formula  case  theory  remark  result
hydroxylated monoclinic HfO2(-111), with 2.3 terminal OH and 2.3 bridging OH per nm²  (cyclopentadienyl)tris(dimethylamido)hafnium adsorbed, 1.31 nm² cell  transition-state theory on HSE06-D3(BJ)//r2SCAN+rVV10  not checked against measurements  activation energy of non-dissociative desorption at 250 °C (Arrhenius) 1.47 eV; log10(k_des/s⁻¹) for molecular desorption at 150 °C 4.5; log10(k_des/s⁻¹) for molecular desorption at 250 °C 7.9; log10(k_des/s⁻¹) for molecular desorption at 350 °C 10.1; log10(k_des/s⁻¹) for molecular desorption at 450 °C 11.7
clean Ru(0001) surface  bis(cyclopentadienyl)dimethylhafnium adsorbed on a full inhibitor layer of acetylacetone (enol) (bound by Hacac → C5H7O2* + ½ H2; 2.5 per nm²), less one molecule per cell,, 10 Pa gas pressure, 1.57 nm² cell  transition-state theory on optB88-vdW//r2SCAN+rVV10  not checked against measurements; with estimated vibrations  log₁₀ of the equilibrium fractional surface coverage of the undissociated molecule at 250 °C, reactions excluded -3.5
clean TiN(100) surface  reaction MoCl5 → MoCl4* + Cl* at a full inhibitor layer of imidazole (bound by imidazole → C3H3N2* + ½ H2; 3.9 per nm²), slab cell with a surface area of 1.78 nm²  r2SCAN+rVV10  not checked against measurements; other bonds change too  ΔE_rxn (separated reactants → adsorbed products) -2.28 eV
a-SiO2 with 4.1 F/nm²  reaction MoOCl4 → MoOCl3* + Cl*, slab cell with a surface area of 1.45 nm²  ωB97M-V//r2SCAN+rVV10  r2SCAN+rVV10 missed its lab check on barriers; one patch of a glass that a learned potential made; the slab has a lower form  transition-state energy relative to the adsorbed state 2.70 eV; saddle-point energy relative to the isolated reactants 1.93 eV
clean Cu(110) surface  HfCl4 adsorbed on a full inhibitor layer of butanethiol (bound by BuSH → C4H9S* + ½ H2; 5.6 per nm²), less one molecule per cell,, 10 Pa gas pressure, 1.08 nm² cell  transition-state theory on optB88-vdW//r2SCAN+rVV10  not checked against measurements; with estimated vibrations  log₁₀ of the equilibrium fractional surface coverage of the undissociated molecule at 250 °C, reactions excluded -7.4
bare W(110)  reaction [C2H5O]* + MoO2Cl2 → Cl* + [C2H5O]MoO2Cl* at a full inhibitor layer of ethanol (bound by EtOH → C2H5O* + ½ H2; 6.7 per nm²), less one molecule per cell,, 1.48 nm² cell  optB88-vdW//r2SCAN+rVV10  not checked against measurements; other bonds change too; the reference layer relaxed to a lower form  ΔE_rxn (separated reactants → adsorbed products) -3.83 eV; net reaction energy with reactants and products at infinite separation -0.22 eV